{"formula": "amorphous In-Ga oxide (In:Ga = 1:1)", "case": "Ga atom (bonded to 5 O; 2.94 Å from the defect) at an O vacancy holding one H (charge -1; as H on metal; the missing O was bonded to 1 In and 2 Ga; nearest metals Ga at 1.9 Å, Ga at 2.0 Å, In at 2.2 Å, In at 3.1 Å and Ga at 3.2 Å)", "xc": "r2SCAN", "remark": "not checked against measurements; a learned potential made the glass; it may ionize in a larger cell; metals trap two of the electrons, and in HSE06 such forms are almost never as stable as charge +1; without the cell's charged background, about 0.2 eV higher per unit of positive charge; with the core hole its sign may differ", "initial-state Ga 1s core-level binding energy shift relative to the Ga average in the defect-free film [eV]": -0.18, "initial-state Ga 1s core-level shift (CLS) from the same atom's binding energy in the pristine structure [eV]": -0.06}
{"formula": "monoclinic ZrO2", "sg": "P21/c", "case": "defect pair of a silicon-for-zirconium substitution and the hydrogen interstitial, charge state -1", "xc": "r2SCAN", "Bader charge of one Zr atom 3.6 Å from the defect center [e]": 2.65, "Bader charge of one O atom 3.7 Å from the defect center [e]": -1.29, "Bader charge of one O atom 3.8 Å from the defect center [e]": -1.36, "Bader charge of one O atom 4.4 Å from the defect center [e]": -1.30}
{"formula": "a-In–Ga–Zn–O with cation ratio In:Ga:Zn = 4:2:3", "case": "metal with a share of the trapped electrons at an O vacancy holding one H (charge -1; with two electrons trapped on metals)", "xc": "LAK ΔSCF on r²SCAN geometries", "remark": "not checked against measurements; a learned potential made the glass; without the cell's charged background, about 0.2 eV higher per unit of positive charge; most sites may ionize in a larger cell; most sites are probably less stable than at charge +1", "mean Zn 2p core-level binding-energy shift over 4 Zn sites (relative to the Zn mean in the defect-free film) [eV]": -0.18, "lowest Zn 2p chemical shift from the mean zinc binding energy in the defect-free film (4 sites where the atom is zinc) [eV]": -0.39, "XPS binding-energy shift of Zn 2p from the zinc average in the defect-free film (highest value among 4 sites where the probed atom is Zn) [eV]": 0.12}
{"formula": "amorphous Si3N4 with 4.3×10¹⁴ cm⁻² NH2 and 4.3×10¹⁴ cm⁻² NH", "case": "tetrakis(ethylmethylamido)hafnium adsorbed on a full inhibitor layer of acetylacetone (enol) (bound by Hacac + NH2* → C5H7O2* + NH3; 3.4 per nm²), less one molecule per cell,, A = 1.16 nm² per cell", "xc": "HSE06-D3(BJ)//r²SCAN+rVV10", "remark": "not checked against measurements; crowded by its periodic images; one patch of a glass that a learned potential made; the slab has a lower form", "ΔE_ads for the molecularly adsorbed state (negative = stable) [eV]": -1.04}
{"formula": "one N atom replacing one O atom in amorphous In-Ga-Zn oxide (In:Ga:Zn atomic ratio 1:3:2)", "case": "original O-site coordination: Ga, Zn and In at 1.84, 1.88 and 2.22 Å, respectively", "xc": "DD-PBE0", "remark": "a learned potential made the glass; not checked against measurements, and a related check on crystals missed; a single hole may be bound too weakly; one site in one model", "correlation energy U including structural relaxation [eV]": 0.38}
{"formula": "monoclinic HfO2", "case": "defect pair of a magnesium-for-hafnium substitution and a nitrogen-for-oxygen substitution, most stable configuration of each charge state", "xc": "HSE06", "remark": "not checked against measurements", "formation enthalpy change ΔH_f of the defect (q = +1, E_F = E_VBM) at -1.5% hydrostatic volumetric strain [meV]": 53, "formation enthalpy change ΔH_f of the defect (q = +1, E_F = E_VBM) at +1.5% hydrostatic volumetric strain [meV]": -60, "change in defect formation energy at +2% biaxial strain in the (001) plane for charge state +1, with the Fermi level at the VBM [meV]": -317, "ΔE_f (q = +1, E_F = E_VBM) at -1% strain under uniaxial stress along [100] [meV]": 76, "ΔE_f (q = +1, E_F = E_VBM) at +1% strain under uniaxial stress along [100] [meV]": -85}
{"formula": "4H-SiC(0001), with one OH on each top Si atom", "case": "ordered monolayer of the silanetriol C18H40O3Si (O-H* + R-Si(OH)3 → O-Si(OH)2R* + H2O, R = octadecyl), 3.49 molecules per nm², 2 per cell", "xc": "BEEF-vdW on rev-vdW-DF2 geometries", "remark": "this kind of calculation missed its lab check; on the hexagonally stacked one of this polytype's two terraces; such changes were mostly too negative; the silanes aren't cross-linked; a proton has passed between the heads, so the equation gives their average form", "change in work function after coating, taken as the vacuum-level step with band bending neglected [eV]": 0.59}
{"formula": "Ta-doped Σ7 (21-30)[0001] symmetric tilt grain boundary of hcp Ru", "case": "site of lowest segregation energy, one solute atom per 0.61 nm²", "xc": "r2SCAN", "shortest Ta-Ru distance from the solute [Å]": 2.68, "Bader charge of the tantalum solute [e]": 1.40, "Hirshfeld magnetic moment of the Ta solute [μ_B]": 0.00, "Voronoi cell volume of the Ta solute [Å3]": 17.0}
{"formula": "clean Cu(111)", "case": "one impact of a neutral 25 eV H atom, incident along the normal, on a line that passes 0.71 Å from Cu at the top and 1.90 Å from Cu at the top, slab at 0 K", "xc": "r²SCAN molecular dynamics", "remark": "the total energy wasn't well conserved; one trajectory, not a mean; leaves out the loss to the electrons, which may be larger", "maximum recoil energy of any Cu target atom [eV]": 0.41}
{"formula": "the gas-phase dissociative ionization e⁻ + ZnCl(OH) → ZnCl⁺ + OH + 2 e⁻", "xc": "ωB97M-V//ωB97X-D3(BJ)", "remark": "not checked against measurements", "thermochemical threshold at 0 K [eV]": 13.00}
{"formula": "A15 Mo3Si", "sg": "Pm-3n", "xc": "r²SCAN+rVV10//rev-vdW-DF2", "enthalpy of formation at 298 K (harmonic approximation) [eV atom⁻¹]": -0.342}
{"formula": "gaseous CH2Cl", "case": "name: chloromethyl radical", "xc": "ωB97M-V//ωB97X-D3(BJ)", "carbon 2p content of the orbital vacated by vertical electron removal [%]": 73, "chlorine 3p content of the orbital vacated by vertical electron removal [%]": 24, "root-mean-square radius of the orbital emptied on vertical ionisation [Å]": 1.4}
{"formula": "the reaction BH2OC(CF3)(CHC(CF3)(O))* → BHOC(CF3)(CHC(CF3)(O))* + H* on Ir(111)", "xc": "harmonic transition-state theory on optB88-vdW//rev-vdW-DF2", "remark": "the same calculation in rev-vdW-DF2 missed its lab check on barriers; the saddle has no imaginary mode on a rigid slab; the barrier may be too low, as DFT didn't follow the whole path; the barrier may be far too high, as the path may not begin at the reactant's lowest pose", "log10 k_b (s⁻¹ per site, unit coverages) at 300 °C": 4.6, "log10 of the reactive sticking coefficient at 300 °C": 0.0}
{"formula": "alpha-quartz SiO2", "sg": "P3221", "case": "beryllium-for-silicon substitution, total magnetization (μB): 1 for q = +1, 0 for q = 0", "xc": "HSE06", "remark": "the same atoms are lower as another defect; the spin is unsure; from an extrapolated curve; such values missed their lab check", "lattice relaxation energy in charge state +1, starting from the relaxed structure of charge state 0 [eV]": 1.04, "S (q = +1, from the q = 0 geometry)": 26}
{"formula": "indium phosphide (InP)", "sg": "F-43m", "case": "tensile loading in the [221] direction, uniaxial stress state", "xc": "r2SCAN", "transverse strain perpendicular to the loading direction and to [1-10] at 15% tensile strain [%]": -6.9, "transverse strain perpendicular to the loading direction and to [1-10] at 17.5% tensile strain [%]": -8.3, "transverse strain perpendicular to the loading direction and to [1-10] at 20% tensile strain [%]": -9.6, "transverse strain perpendicular to the loading direction and to [1-10] at 22.5% tensile strain [%]": -10.8}
{"formula": "Al0.67Sc0.33N (wurtzite), B content 16.7% of cation sites", "case": "Al24Sc16B8N48 SQS (one configuration), (0001) film strained biaxially by +2%, homogeneous +P to -P or reverse switching through the layered hexagonal structure", "xc": "r²SCAN+rVV10", "volume per cation at the transition state [Å3]": 20.88, "saddle-point c/a ratio": 1.364, "theoretical bandgap energy (at the transition state) [eV]": 1.84}